[r²SCAN+rVV10] K₂CoS₂ [No. 72]: computed smallest direct gap = 1.58 eV
[r²SCAN] CaCuO₂ [No. 63]: computed smallest direct gap = 1.25 eV
[HSE06] 9R-barium manganite: computed smallest direct gap = 3.62 eV
[HSE06] Bi₂CuO₂Br₃ [No. 81]: computed smallest direct gap = 2.03 eV, bandgap calculated with spin–orbit coupling (SOC) = 1.23 eV
[HSE06] Lu₂HgTe₄ [No. 164]: computed smallest direct gap = 0.59 eV
[PBE0] Lu₄B₂O₉ [No. 14]: computed smallest direct gap = 7.33 eV, theoretical density = 8.43 g/cc, decomposition energy ΔEd (compound minus competing phases) = 30 meV per atom
[PBE] CsMnF₄ [No. 148]: computed smallest direct gap = 2.74 eV
[r²SCAN] maxwellite-type NaFe(SO₄)F: computed smallest direct gap = 1.42 eV
[r²SCAN] Li2WO4-IV [C2/c]: computed smallest direct gap = 4.27 eV, bandgap calculated with spin–orbit coupling (SOC) = 4.14 eV; vs experimental value: Li2WO4 (R-3): optical gap = 4.1 eV (direct-transition Tauc fit, Kubelka-Munk Tauc plot)
[HSE06] NaLiTe [P63/mmc]: computed smallest direct gap = 2.92 eV
[HSE06] Mg4O(SO4)3 [P-43m]: computed smallest direct gap = 7.05 eV
[HSEsol] ordered Y₂SiBr₀.₅Cl₁.₅ [No. 156]: computed smallest direct gap = 0.76 eV, theoretical density = 3.63 g/cc, decomposition energy ΔEd (compound minus competing phases) = 5 meV per atom
[HSE06] KY₂CuSe₄ [No. 63]: computed smallest direct gap = 1.92 eV
[PBE0] Be₂ThF₈ [No. 82]: computed smallest direct gap = 10.27 eV, theoretical density = 4.85 g/cc, decomposition energy ΔEd (compound minus competing phases) = 64 meV per atom
[HSE06] Ag₃Au₂In₅Se₁₀ [No. 1]: computed smallest direct gap = 1.47 eV
[HSE06] vanadium dioxyfluoride (VO₂F) [No. 59]: computed smallest direct gap = 3.26 eV
[PBE] Ba5Re2N8 [P-4]: computed smallest direct gap = 1.54 eV
[r²SCAN] Be₂B₂O₅ [No. 15]: computed smallest direct gap = 7.24 eV
[HSE06] CsAuOF₂ [No. 11]: computed smallest direct gap = 3.00 eV, theoretical density = 5.27 g/cc
[PBE] GeSi₂O₆ [No. 122]: computed smallest direct gap = 4.92 eV
[PBE0] SrSnN₂ [No. 166]: computed smallest direct gap = 2.95 eV, theoretical density = 6.84 g/cc
[HSE06] K-natrolite (K₂Al₂Si₃O₁₀·2H₂O): computed smallest direct gap = 6.69 eV
[r²SCAN] La₂AlNbO₆ [No. 2]: computed smallest direct gap = 0.77 eV
[HSE06] ordered K₀.₅Li₀.₅MgH₃ [No. 12]: computed smallest direct gap = 4.81 eV, theoretical density = 1.17 g/cc, decomposition energy ΔEd (compound minus competing phases) = 13 meV per atom